Computed values

## hydroxylated (-111) surface of monoclinic HfO2 with 2.3 terminal OH/nm² and 2.3 bridging OH/nm², band of the O-H stretch of hydrogen-bonded OH bonded to two Hf (one mode per cell) at the reacting site before the step O-H* + AlEt3 → O-AlEt2* + C2H6, 1.3 nm² cell
DFT-PBEsol results
mean bond length ⟨r⟩ of the stretching bonds: 1.029 Å